Calculated properties

CCo₂CrGa (space group P4/mmm, no. 123) by r²SCAN => mean Bader charge (Cr) 0.91 e, mean Bader charge (Co) 0.19 e, mean Bader charge (Ga) 0.08 e, mean Bader charge (C) -1.38 e
AlNiPt (space group I4mm, no. 107) by r²SCAN => plasma frequency 5.88 eV, rms Fermi velocity 6.50 ×10⁵ m/s, resistivity times mean free path 9.74 ×10⁻¹⁶ Ω m², lowest plasma frequency 5.81 eV, highest plasma frequency 6.02 eV, resistivity times mean free path along best axis 9.71 ×10⁻¹⁶ Ω m²
Hf₄Zn (space group I4/mmm, no. 139) by r²SCAN => colour CIELAB (L*) 76, colour CIELAB (a*) 1, colour CIELAB (b*) 3, colour CIELAB (C*) 4
Ce₂Ni₇P₄ (space group Pmn2₁, no. 31) by r²SCAN => reflectance (450 nm) 43 %, reflectance (550 nm) 48 %, reflectance (633 nm) 52 %, reflectance (650 nm) 53 %
CaNi4Al8 (space group I4/mmm) by r²SCAN => volume 14.2 Å³/atom
Ba₃NiO₉Ru₂ (space group P3̄m1, no. 164) by r2SCAN+U => electrons per atom (filled shells, Ba 5p) 5.9, band centre from the valence band top (filled shells, Ba 5p) -10.75 eV, electrons per atom (filled shells, Ni 3d) 8.1, band centre from the valence band top (filled shells, Ni 3d) -3.73 eV, electrons per atom (filled shells, Ru 4d) 5.6, band centre from the valence band top (filled shells, Ru 4d) -4.20 eV
ClCs₅F₄ (space group C2/m, no. 12) by HSE => theoretical band gap 6.68 eV
CeO₅W (space group C2/c, no. 15) by r²SCAN => electron mass (along c) 1.2 m_e, electron mass (along b) 1.4 m_e
Ba₂Cl₇Eu (space group P2₁/c, no. 14) by r2SCAN+rVV10 shifted to the HSE06 gap => refractive index at long wavelengths 1.88, electronic permittivity 3.53, refractive index at 589 nm 1.62, birefringence at long wavelengths 0.040, birefringence at 589 nm 0.968, onset of direct absorption at 1 per μm 1.98 eV
Er2Al3Si2 (space group C2/m) by r²SCAN => reflectance (450 nm) 58 %, reflectance (550 nm) 57 %, reflectance (633 nm) 57 %, reflectance (650 nm) 57 %
PtZn₄ (space group Im3̄m, no. 229) by r²SCAN => volume 18.7 Å³/atom
BaMn₂S₅Y (space group P4/mmm, no. 123) by r²SCAN => plasma frequency 2.55 eV, rms Fermi velocity 7.82 ×10⁵ m/s, resistivity times mean free path 60.2 ×10⁻¹⁶ Ω m², lowest plasma frequency 0.13 eV, highest plasma frequency 3.12 eV, resistivity times mean free path along best axis 40.2 ×10⁻¹⁶ Ω m²
Cl₆InKZr (space group P3̄1c, no. 163) by r2SCAN+rVV10 => energy above hull 53 meV/atom, cohesive energy 3.89 eV/atom, density 2.72 g/cm³
MgAg3 (space group P63/mmc) by r²SCAN => bulk modulus 88 GPa
Fe₇Se₈ (space group P3₁21, no. 152) by r²SCAN => mean electron effective mass 2.10 m_e
Hf5Co3 (space group P63/mcm) by r²SCAN => formation energy -0.18 eV/atom
FrInO₈Se₂ (space group P3̄, no. 147) by r²SCAN => distance to the next valence band 0.00 eV
CaIn₉Ni₂ (space group P6/mmm, no. 191) by r²SCAN => permittivity at 633 nm (ε1) -18, permittivity at 633 nm (ε2) 25
Au₂In₃La₃ (space group P6̄2m, no. 189) by r²SCAN => bulk modulus 64 GPa
Y2CuAgGa2 (space group P3m1) by r²SCAN => bulk modulus 84 GPa
C₉H₁₄BrCl₃ (space group P1̄, no. 2) by r2SCAN+rVV10 => mean Bader basin volume (C) 7.7 Å³, mean Bader basin volume (H) 6.2 Å³, mean Bader basin volume (Br) 36.2 Å³, mean Bader basin volume (Cl) 27.7 Å³
C4H8ClN (space group P21/c) by r2SCAN+rVV10 => electrons per atom (filled shells, C 2p) 2.9, band centre from the valence band top (filled shells, C 2p) -3.89 eV, electrons per atom (filled shells, H 1s) 0.6, band centre from the valence band top (filled shells, H 1s) -5.72 eV, electrons per atom (filled shells, N 2p) 3.9, band centre from the valence band top (filled shells, N 2p) -6.95 eV
AlBiS₂ (space group P3m1, no. 156) by r2SCAN+rVV10 => wavelength (dip in reflectance) 720 nm, reflectance (dip in reflectance) 21 %
Mg8Pt2Ge (space group C2/m) by r²SCAN => reflectance (450 nm) 63 %, reflectance (550 nm) 63 %, reflectance (633 nm) 64 %, reflectance (650 nm) 64 %